crystal; symmetry; system; method; remark; result
α-cristobalite SiO2(101) with 4.9 single silanols per nm²; -; band of the O-H stretch of OH bonded to Hf and Si (one mode per cell) at the reacting site after the step Hf-O-H* + Ti(OMe)4 → Hf-O-Ti(OMe)3* + MeOH (earlier: HfCl4 binds at O-H and loses Cl as HCl, then H2O replaces the grafted group's Cl with OH, releasing HCl (three times)), 1.6 nm² cell; GGA-PBEsol; "such values missed their lab check in r2SCAN+rVV10; the product may have lower forms"; harmonic wavenumber 3602 cm-1
amorphous In-Ga oxide (In:Ga = 1:5); -; O atom (bonded to 1 In and 2 Ga at 1.83 to 2.16 Å), defect-free, quenched sample 4; r2SCAN with semicore states; "such values missed their lab check; a learned potential made the glass; the sign means little, as η is near 1"; quadrupole coupling C_Q of ¹⁷O 3.54 MHz
chlorine adatom on molybdenum (100); -; -; GGA-PBEsol; -; "distance to the nearest Mo atom (at its lowest site) 2.58 Å; height above the clean surface's outermost atom (at its lowest site) 1.65 Å; Bader charge (at its lowest site) -0.67 e; magnitude of its Hirshfeld spin moment (at its lowest site) 0.00 μB"
Bi₃SbTe₆; R3̄m; P interstitial, chemically ordered alloy; DD-RSH-CAM; "a lower state may be missing; a charge may not be stable; a further charge may be stable; this method missed its lab check"; "highest stable charge 3 e; lowest stable charge -1 e"
α-Al₂O₃; -; complex formed by C substituting for O and Ge substituting for Al, charge +1, spin 1, about C1 symmetry, nucleus: O with 4 Al at 1.86 to 2.04 Å, 2.57 Å from the atom with the most spin; HSE; -; "principal ¹⁷O hyperfine value (smallest in size) -11.1 MHz; principal ¹⁷O hyperfine value (middle in size) -11.5 MHz; principal ¹⁷O hyperfine value (largest in size) -30.1 MHz; core-polarization part of the isotropic ¹⁷O hyperfine coupling 4.88 MHz"
clean bixbyite In₂O₃(111) surface; -; "N atom (bonded to 2 C and Hf, and to In of the surface; one of 2 alike) of intact adsorbed Hf(NMe2)4, surface coverage 0.56 nm⁻²"; r2SCAN+rVV10; -; "bond length N-C 1.47 Å; bond length N-Hf 2.22 Å; bond length N-In (to the surface) 2.30 Å; height above the adsorbate-free surface's top heavy atom 1.2 Å"
the reaction NH3* → NH2* + H* on Ir(111) precovered with 2.5 Me-amd per nm²; -; 1.61 nm² cell, Me-amd: N,N'-dimethylacetamidinate; optB88-vdW//rev-vdW-DF2; not checked against measurements; reaction energy (each species adsorbed separately) 0.20 eV
c-BAs; -; Bi substituting for B; HSE; -; zero phonon line (hole capture at charge 0) 1.13 eV